First-principles data

r2SCAN+rVV10 predicts that monoclinic Tl2UPuSe4 (P2/m, monoclinic) has a magnetic moment of 0.0 μB per atom.